{"compound": "fluorinated monoclinic HfO2(-111), with 18.3 F per nm²", "system": "etch step HCl(g) → Cl (on 1 Hf) + H (on 1 O), with the surface's Hf-F and Hf-F formed, and O-Hf and Hf-F parted (HCl splitting its H-Cl bond, starting over Hf and O), 1.31 nm² cell", "method": "r2SCAN+rVV10", "remark": "not checked against measurements; a higher saddle may lie on the way; the saddle covers only a later part of the step; the saddle covers only part of the step; the surface is metastable, as it has a lower form", "reverse activation energy [eV]": 0.06}